First-principles data

Within BEEF-vdW, C15 LaRu2 is found to have a spin moment at the La site of 0.00 μ_B and a spin moment at the Ru site of 0.00 μ_B.
La5Ge3 [P63/mcm] was studied in B3LYP, where its spin moment at the La site equals 0.00 μ_B.